| Compound | Symmetry | System | Method | Remark | Result |
|---|---|---|---|---|---|
| MgNi2Sn | Fm-3m | (110) surface, 4.4 Å film | PBE | - | N(E) within ~0.2 eV of EF 0.612 states/eV per atom |
| Sc2ZnAl | Fm-3m | - | LDA | - | N(E) within ~0.2 eV of EF 0.629 states/eV per atom; mean Fermi speed 3.258 10⁵ m/s |
| Sn2S2SeTe | Cm | ultrathin sheet, 2 layers | r2SCAN+D3(BJ) | - | N(E) within ~0.2 eV of EF 0.212 states/eV per atom |
| In(110) | Im-3m | 15.8 Å film | PBE | - | N(E) within ~0.2 eV of EF 0.517 states/eV per atom |
| FeB-type TiSi(001) | - | 7.4 Å film | rev-vdW-DF2 | - | N(E) within ~0.2 eV of EF 1.055 states/eV per atom |
| InTe | Fm-3m | (001) surface, 9.4 Å film | PBE | - | N(E) within ~0.2 eV of EF 0.430 states/eV per atom |
| WMo3(110) | P4/mmm | 8.9 Å film | PBEsol | - | N(E) within ~0.2 eV of EF 0.815 states/eV per atom |
| MnP-type NiSi(001) | - | 8.3 Å film | PBEsol | - | N(E) within ~0.2 eV of EF 0.506 states/eV per atom |
| CdO | - | slab model of the (10-10) surface, about 12 Å thick, with Ni for the outermost Cd | LDA | - | N(E) within ~0.2 eV of EF 0.450 states/eV per atom; spin polarisation of the electronic states near the Fermi level -64.46 %; maximum atom-resolved spin moment 1.238 μ_B |
| CaGe | - | slab model of the (001) surface, about 8 Å thick, with Gd for the outermost Ca | r2SCAN | doubtful | N(E) within ~0.2 eV of EF 0.363 states/eV per atom; spin polarisation of the electronic states near the Fermi level 56.87 % |
| WTe2 | Pmn21 | sheet, 3 layers | optB88-vdW | - | N(E) within ~0.2 eV of EF 0.197 states/eV per atom |
| WC-type MoP(11-20) | - | 4.8 Å film | LDA | - | N(E) within ~0.2 eV of EF 0.428 states/eV per atom |
| MoGe | P213 | - | PBEsol | - | N(E) within ~0.2 eV of EF 0.730 states/eV per atom |
| NbWO4(010) | Cmmm | 10.7 Å film | PBE | - | N(E) within ~0.2 eV of EF 0.479 states/eV per atom |
| WMoIn2As2(100) | C2/m | 9.3 Å film | PBE | - | N(E) within ~0.2 eV of EF 0.743 states/eV per atom |
| rock salt CdTe(110) | Fm-3m | 8.6 Å film | PBE | - | N(E) within ~0.2 eV of EF 0.190 states/eV per atom |